Calculated properties

We ran r²SCAN on orthorhombic Ca1 O4 Sc2 [Pnma, orthorhombic] and found that its mean linear thermal expansion (100 K) is 4.0 ppm/K, its mean linear thermal expansion (200 K) is 8.2 ppm/K, its mean linear thermal expansion (300 K) is 10.1 ppm/K, its mean linear thermal expansion (400 K) is 10.9 ppm/K, its mean linear thermal expansion (500 K) is 11.4 ppm/K and its mean linear thermal expansion (700 K) is 11.8 ppm/K.
We ran r2SCAN+rVV10 on 2H-NbSe2 and found that its mean linear thermal expansion (100 K) is 6.6 ppm/K, its mean linear thermal expansion (200 K) is 8.4 ppm/K, its mean linear thermal expansion (300 K) is 8.8 ppm/K, its mean linear thermal expansion (400 K) is 9.0 ppm/K, its mean linear thermal expansion (500 K) is 9.0 ppm/K and its mean linear thermal expansion (700 K) is 8.9 ppm/K.
When tetragonal Al5 Ni2 Zr1 [I4/mmm, tetragonal] is calculated with r²SCAN, the mean linear thermal expansion (100 K) is 5.2 ppm/K, the mean linear thermal expansion (200 K) is 9.2 ppm/K, the mean linear thermal expansion (300 K) is 10.6 ppm/K, the mean linear thermal expansion (400 K) is 11.2 ppm/K, the mean linear thermal expansion (500 K) is 11.5 ppm/K and the mean linear thermal expansion (700 K) is 11.8 ppm/K.
When tetragonal As1 Ti1 Zr1 [I4/mmm, tetragonal] is calculated with r²SCAN, the mean linear thermal expansion (100 K) is 4.5 ppm/K, the mean linear thermal expansion (200 K) is 7.2 ppm/K, the mean linear thermal expansion (300 K) is 7.9 ppm/K, the mean linear thermal expansion (400 K) is 8.3 ppm/K, the mean linear thermal expansion (500 K) is 8.4 ppm/K and the mean linear thermal expansion (700 K) is 8.6 ppm/K.
We ran r²SCAN on IrAl3 [P63/mmc] and found that its mean linear thermal expansion (1000 K) is 9.6 ppm/K and its mean linear thermal expansion (1300 K) is 9.6 ppm/K.
When pyrite-type PtP2 [Pa-3] is calculated with r²SCAN, the mean linear thermal expansion (1000 K) is 6.2 ppm/K and the mean linear thermal expansion (1300 K) is 6.3 ppm/K.
We ran r²SCAN on tetragonal Ca5 Ga3 [I4/mcm, tetragonal] and found that its mean linear thermal expansion (100 K) is 14.2 ppm/K, its mean linear thermal expansion (200 K) is 17.4 ppm/K, its mean linear thermal expansion (300 K) is 18.1 ppm/K, its mean linear thermal expansion (400 K) is 18.4 ppm/K, its mean linear thermal expansion (500 K) is 18.5 ppm/K and its mean linear thermal expansion (700 K) is 18.6 ppm/K.
When hexagonal Ca1 O11 Ta4 [P6_322, hexagonal] is calculated with r²SCAN, the mean linear thermal expansion (1000 K) is 5.9 ppm/K and the mean linear thermal expansion (1300 K) is 6.0 ppm/K.
We ran r²SCAN on cubic Ta1 W7 [Im-3m, cubic] and found that its mean linear thermal expansion (1000 K) is 4.5 ppm/K and its mean linear thermal expansion (1300 K) is 4.5 ppm/K.
We ran r²SCAN on cubic ordered Cd0.125Zn0.875Se [F-43m, cubic] and found that its mean linear thermal expansion (100 K) is 4.0 ppm/K, its mean linear thermal expansion (200 K) is 7.0 ppm/K, its mean linear thermal expansion (300 K) is 7.8 ppm/K, its mean linear thermal expansion (400 K) is 8.1 ppm/K, its mean linear thermal expansion (500 K) is 8.2 ppm/K and its mean linear thermal expansion (700 K) is 8.4 ppm/K.
We ran r²SCAN on monoclinic Cu2 Nb8 O21 [C2/m, monoclinic] and found that its mean linear thermal expansion (100 K) is 1.7 ppm/K, its mean linear thermal expansion (200 K) is 3.8 ppm/K, its mean linear thermal expansion (300 K) is 5.1 ppm/K, its mean linear thermal expansion (400 K) is 5.7 ppm/K, its mean linear thermal expansion (500 K) is 6.1 ppm/K and its mean linear thermal expansion (700 K) is 6.5 ppm/K.
We ran r²SCAN on orthorhombic Cd1 P2 [Pna2_1, orthorhombic] and found that its mean linear thermal expansion (100 K) is 2.8 ppm/K, its mean linear thermal expansion (200 K) is 5.6 ppm/K, its mean linear thermal expansion (300 K) is 6.7 ppm/K, its mean linear thermal expansion (400 K) is 7.2 ppm/K, its mean linear thermal expansion (500 K) is 7.5 ppm/K and its mean linear thermal expansion (700 K) is 7.7 ppm/K.
When orthorhombic NiGe [Pnma] is calculated with r²SCAN, the mean linear thermal expansion (100 K) is 7.3 ppm/K, the mean linear thermal expansion (200 K) is 11.1 ppm/K, the mean linear thermal expansion (300 K) is 12.1 ppm/K, the mean linear thermal expansion (400 K) is 12.6 ppm/K, the mean linear thermal expansion (500 K) is 12.8 ppm/K and the mean linear thermal expansion (700 K) is 13.0 ppm/K.
We ran r²SCAN on clinopyroxene ZnSiO3 [C2/c, monoclinic] and found that its mean linear thermal expansion (100 K) is 8.4 ppm/K, its mean linear thermal expansion (200 K) is 11.2 ppm/K, its mean linear thermal expansion (300 K) is 12.3 ppm/K, its mean linear thermal expansion (400 K) is 12.9 ppm/K, its mean linear thermal expansion (500 K) is 13.3 ppm/K and its mean linear thermal expansion (700 K) is 13.7 ppm/K.
We ran r²SCAN on hexagonal As1 Sc2 Te1 [P6_3/mmc, hexagonal] and found that its mean linear thermal expansion (1000 K) is 12.2 ppm/K and its mean linear thermal expansion (1300 K) is 12.4 ppm/K.
We ran r²SCAN on orthorhombic Ge1 Zr1 [Pnma, orthorhombic] and found that its mean linear thermal expansion (100 K) is 5.9 ppm/K, its mean linear thermal expansion (200 K) is 8.6 ppm/K, its mean linear thermal expansion (300 K) is 9.3 ppm/K, its mean linear thermal expansion (400 K) is 9.6 ppm/K, its mean linear thermal expansion (500 K) is 9.8 ppm/K and its mean linear thermal expansion (700 K) is 10.0 ppm/K.